Relaxed structures from a DFT study of a neutral N atom on Si's site in Cl-covered Si(110)

They can include metastable forms and reference structures, such as a clean host or a free molecule. Learned potentials proposed many of the starting structures, and made any amorphous part.

A slab (Cl12H12NSi107, net moment 1 μB), relaxed in r2SCAN+rVV10 with the first 24 atoms held:
132
Lattice="11.5311 0 0 0 10.8716 0 0 0 30" pbc="T T F"
H 0 0.499 6
H 3.844 0.499 6
H 7.687 0.499 6
H 1.922 3.578 6
H 5.766 3.578 6
H 9.609 3.578 6
H 0 5.934 6
H 3.844 5.934 6
H 7.687 5.934 6
H 1.922 9.014 6
H 5.766 9.014 6
H 9.609 9.014 6
Si 0 1.359 7.217
Si 3.844 1.359 7.217
Si 7.687 1.359 7.217
Si 1.922 2.718 7.217
Si 5.766 2.718 7.217
Si 9.609 2.718 7.217
Si 0 6.795 7.217
Si 3.844 6.795 7.217
Si 7.687 6.795 7.217
Si 1.922 8.154 7.217
Si 5.766 8.154 7.217
Si 9.609 8.154 7.217
Si 3.844 0.001 9.132
Si 7.687 0.001 9.132
Si 1.922 4.078 9.128
Si 5.765 4.075 9.137
Si 9.609 4.078 9.128
Si 0 5.435 9.131
Si 3.844 5.433 9.129
Si 7.686 5.433 9.129
Si 1.923 9.514 9.129
Si 5.765 9.513 9.129
Si 9.608 9.514 9.129
Si 0 10.87 9.131
Si 0 1.36 11.049
Si 1.92 2.72 11.046
Si 9.611 2.72 11.046
Si 3.844 6.79 11.05
Si 7.687 6.79 11.049
Si 5.765 8.149 11.044
Si 1.924 8.151 11.044
Si 9.607 8.151 11.044
Si 3.844 1.362 11.052
Si 7.687 1.362 11.052
Si 5.765 2.72 11.065
Si 0 6.795 11.05
Si 1.917 4.076 12.968
Si 5.765 4.075 12.998
Si 9.614 4.076 12.968
Si 0 5.446 12.981
Si 3.843 5.432 12.974
Si 7.688 5.432 12.974
Si 1.923 9.513 12.96
Si 5.765 9.511 12.96
Si 9.608 9.513 12.959
Si 0 10.868 12.968
Si 3.846 10.87 12.969
Si 7.685 10.87 12.969
Si 0 1.332 14.904
Si 3.845 1.354 14.893
Si 7.686 1.354 14.893
Si 1.917 2.703 14.879
Si 5.765 2.707 14.928
Si 9.614 2.703 14.878
Si 0 6.81 14.908
Si 3.843 6.8 14.889
Si 7.688 6.8 14.888
Si 1.931 8.167 14.884
Si 5.765 8.158 14.882
Si 9.6 8.167 14.884
Si 3.872 0.038 16.84
Si 7.659 0.037 16.839
Si 1.921 4.062 16.789
Si 5.765 4.093 16.848
Si 9.61 4.062 16.789
Si 0 5.422 16.815
Si 3.841 5.428 16.801
Si 7.69 5.429 16.8
Si 1.959 9.508 16.816
Si 5.765 9.516 16.803
Si 9.572 9.507 16.816
Si 0 10.829 16.831
Si 0 1.334 18.738
Si 1.91 2.698 18.7
Si 9.621 2.697 18.699
Si -0.001 6.787 18.735
Si 1.957 8.081 18.692
Si 5.765 8.117 18.693
Si 9.573 8.081 18.692
Si 3.889 1.435 18.772
Si 7.643 1.433 18.771
Si 3.889 6.709 18.769
Si 7.64 6.708 18.769
Si 5.767 2.9 18.886
N 5.771 4.042 20.45
Si 1.939 9.49 20.54
Si 9.592 9.489 20.54
Si 1.951 4.114 20.553
Si 9.577 4.113 20.553
Si 4.05 5.196 20.609
Si 7.477 5.193 20.608
Si 5.765 9.491 20.589
Si 0 10.793 20.63
Si 3.85 10.831 20.606
Si 7.681 10.83 20.607
Si 11.53 5.441 20.661
Si 5.767 2.885 21.901
Si 3.884 1.533 22.315
Si 7.648 1.531 22.317
Si 1.883 2.698 22.376
Si 9.648 2.697 22.375
Si 1.983 8.069 22.363
Si 5.765 8.085 22.449
Si 9.545 8.068 22.363
Si 0 1.348 22.484
Si 3.894 6.703 22.46
Si 7.634 6.701 22.459
Si -0.001 6.868 22.538
Cl 5.766 4.052 23.577
Cl 2.15 9.192 24.075
Cl 9.379 9.191 24.074
Cl 1.874 3.659 24.182
Cl 9.656 3.66 24.182
Cl 5.765 9.061 24.243
Cl 4.101 1.006 24.287
Cl 7.431 1.005 24.289
Cl -0.001 0.701 24.432
Cl 3.766 6.218 24.466
Cl 7.764 6.218 24.466
Cl 0 6.294 24.513

A slab (Cl12H12NSi107, net moment 1 μB), relaxed in r2SCAN+rVV10 with the first 24 atoms held:
132
Lattice="11.5311 0 0 0 10.8716 0 0 0 30" pbc="T T F"
H 0 0.499 6
H 3.844 0.499 6
H 7.687 0.499 6
H 1.922 3.578 6
H 5.766 3.578 6
H 9.609 3.578 6
H 0 5.934 6
H 3.844 5.934 6
H 7.687 5.934 6
H 1.922 9.014 6
H 5.766 9.014 6
H 9.609 9.014 6
Si 0 1.359 7.217
Si 3.844 1.359 7.217
Si 7.687 1.359 7.217
Si 1.922 2.718 7.217
Si 5.766 2.718 7.217
Si 9.609 2.718 7.217
Si 0 6.795 7.217
Si 3.844 6.795 7.217
Si 7.687 6.795 7.217
Si 1.922 8.154 7.217
Si 5.766 8.154 7.217
Si 9.609 8.154 7.217
Si 3.845 0.003 9.131
Si 7.686 0.003 9.131
Si 1.921 4.076 9.128
Si 5.765 4.072 9.144
Si 9.61 4.076 9.128
Si 0 5.434 9.129
Si 3.845 5.432 9.131
Si 7.686 5.432 9.131
Si 1.924 9.516 9.127
Si 5.766 9.517 9.126
Si 9.607 9.516 9.127
Si 0 10.87 9.13
Si 1.917 2.719 11.048
Si 9.614 2.719 11.048
Si 0 6.798 11.045
Si 3.846 6.793 11.048
Si 7.685 6.793 11.048
Si 1.925 8.151 11.04
Si 5.766 8.152 11.037
Si 9.606 8.151 11.04
Si 0 1.351 11.054
Si 3.844 1.364 11.051
Si 7.687 1.364 11.051
Si 5.765 2.721 11.082
Si 1.918 4.09 12.96
Si 5.765 4.082 13.022
Si 9.613 4.09 12.96
Si 3.846 5.439 12.975
Si 7.685 5.439 12.975
Si 0 5.46 12.979
Si 1.932 9.5 12.964
Si 5.765 9.506 12.955
Si 9.599 9.5 12.963
Si 0 10.855 12.975
Si 3.845 10.867 12.962
Si 7.686 10.867 12.962
Si 0 1.37 14.878
Si 3.847 1.363 14.874
Si 7.684 1.363 14.873
Si 1.924 2.725 14.869
Si 9.607 2.725 14.869
Si 0 6.837 14.903
Si 3.871 6.759 14.919
Si 7.66 6.759 14.919
Si 5.765 8.15 14.874
Si 1.958 8.161 14.898
Si 9.573 8.161 14.898
Si 5.765 2.711 14.96
Si 0 0.017 16.801
Si 3.893 0.083 16.838
Si 7.637 0.084 16.838
Si 1.919 4.091 16.779
Si 9.612 4.091 16.779
Si 0 5.45 16.799
Si 5.765 9.536 16.768
Si 1.954 9.576 16.785
Si 9.576 9.577 16.784
Si 3.891 5.367 16.851
Si 7.64 5.367 16.851
Si 5.766 3.902 17.015
N 5.767 2.757 18.607
Si 1.929 8.165 18.642
Si 9.602 8.165 18.642
Si 0 1.385 18.712
Si 4.07 1.573 18.694
Si 7.459 1.574 18.694
Si 1.979 2.72 18.671
Si 9.551 2.721 18.672
Si 0 6.829 18.705
Si 3.842 6.808 18.707
Si 7.688 6.808 18.706
Si 5.765 8.158 18.667
Si 5.766 3.904 20.147
Si 1.914 4.115 20.54
Si 9.617 4.115 20.54
Si 3.901 5.342 20.543
Si 7.63 5.342 20.543
Si 1.96 9.601 20.469
Si 9.57 9.601 20.468
Si 0 -0.001 20.611
Si 3.895 0.072 20.559
Si 7.635 0.073 20.558
Si 0 5.458 20.623
Si 5.765 9.545 20.55
Si 5.765 2.669 22.114
Si 1.982 8.169 22.296
Si 9.549 8.17 22.295
Si 1.912 2.725 22.401
Si 9.618 2.725 22.402
Si 3.87 6.792 22.427
Si 7.66 6.793 22.427
Si -0.001 6.949 22.437
Si 5.765 8.13 22.39
Si 0 1.41 22.489
Si 3.849 1.441 22.465
Si 7.681 1.441 22.465
Cl 5.765 4.04 23.639
Cl 2.061 9.23 24.048
Cl 9.47 9.232 24.047
Cl 1.878 3.726 24.185
Cl 9.652 3.725 24.187
Cl 5.765 9.126 24.174
Cl 0.001 0.777 24.445
Cl 3.965 0.924 24.449
Cl 7.564 0.924 24.449
Cl 3.764 6.286 24.424
Cl 7.767 6.286 24.423
Cl 11.529 6.369 24.409
